Calculations on the (C_B–Vac_N) defect complex in c-BN (+1 charge state, C_3v configuration) with r²SCAN yield a mean distance from C to 3 N neighbours (for the defect's C) of 1.479 Å and a net spin moment of 1 μB.